Calculated properties

| compound | symmetry | case | method | remark | result | expt. |
|---|---|---|---|---|---|---|
| Pt6AuAs | Fm-3m | - | AM05+SOC | - | average DOS within approximately ±0.2 eV of the Fermi level 0.911 states/eV per atom | - |
| HfP2Y | R-3m | - | r2SCAN meta-GGA | - | basal-plane resistivity scaling figure of merit (ρ0λ) 14.22 10⁻¹⁶ Ω m²; ρλ product along [001] 14.77 10⁻¹⁶ Ω m² | - |
| MgAg2Al2 | C2/m | at 1.5 GPa | r²SCAN+rVV10 | - | average DOS within approximately ±0.2 eV of the Fermi level 0.239 states/eV per atom | - |
| MnRh2Sn | I4/mmm | - | DFT-LDA | - | net magnetic moment μ 0.00 Bohr magnetons per atom | MnRh2Sn (Heusler, Fm-3m): saturation moment per atom 0.775 μB (5 K) |
| Ba2GdO6Ta | Fm-3m | in the Ba2ScTaO6 lattice | r2SCAN meta-GGA | - | maximum spin magnetic moment on a single atom 6.853 Bohr magnetons | - |
| ordered Mg0.5Zn0.5S0.5Se0.5 | R3m | -0.8% (10-10) biaxial strain | SCAN | - | computed lowest direct bandgap 2.467 eV | - |
| zinc-blende AlP | - | +2.4% uniaxial deformation along [111] | PET-OMat-S+D3(BJ) (machine-learned potential) | - | atomic volume 20.5 Å3/atom | - |
| BKS4Si | I-4 | - | DFT (PBEsol) | - | GH 11.11 GPa; E_Hill 30.62 GPa; elastic constant C11 81.30 GPa; elastic constant C12 28.90 GPa; elastic constant C13 29.52 GPa | - |
| AlHgInTe4 | I-4 | - | PET-MAD-S 1.6 (machine-learned potential) | without LO-TO splitting | maximum zone-center phonon frequency (no LO-TO splitting) 311 cm^-1 | - |
| Al4GaInP6 | P3m1 | -1% (0001) biaxial strain | revPBE0 | - | computed Eg 2.41 eV | - |
| AgCaLaTe3 | P21/m | - | rSCAN | doubtful: it includes the strain energy of another functional's geometry | formation energy -1.44 eV/atom | - |
| Al6As5Sb | P3m1 | - | HSE06 hybrid DFT | - | computed Eg 1.35 eV | - |
| As5In6P | P3m1 | - | DFT-LDA | doubtful: it includes the strain energy of another functional's geometry | formation energy -0.20 eV/atom | - |
| RuPt | I41/amd | - | r2SCAN meta-GGA | - | phonon resistivity ρph perpendicular to c at room temperature 8.967 micro-ohm cm; phonon-limited resistivity along the c axis at room temperature 18.74 micro-ohm cm; e-ph coupling constant 0.427; electron MFP at room temperature 5.760 nm | - |
| Ti3InN | Pm-3m | +1.5% uniaxial strain along [001] | DFT-LDA | - | lowest zone-center optical phonon frequency (negative if imaginary) 169.5 cm^-1 | - |
| ordered NaBeAs0.75P0.25 | I4mm | - | DFT (PBEsol) | - | harmonic mean of the directional hole effective masses 0.292 m_0; GH 33.61 GPa; E_Hill 81.81 GPa; maximum zone-centre vibrational frequency of the computational cell 551.2 cm^-1; excess enthalpy over a mechanical mixture of P4/nmm NaBeP and P4/nmm NaBeAs 1.525 meV/atom; VRH Poisson's ratio 0.217 | - |